DFT (r2SCAN) gives Fe5Pd in Cmmm an elastic constant (C11) of 198 GPa, an elastic constant (C12) of 150 GPa, an elastic constant (C13) of 171 GPa, an elastic constant (C22) of 280 GPa, an elastic constant (C23) of 92.3 GPa and an elastic constant (C33) of 280 GPa. DFT (r2SCAN) predicts that LaNiSi in P-6m2 has a colour CIELAB (L*) of 74, a colour CIELAB (a*) of -2, a colour CIELAB (b*) of 7 and a colour CIELAB (C*) of 7.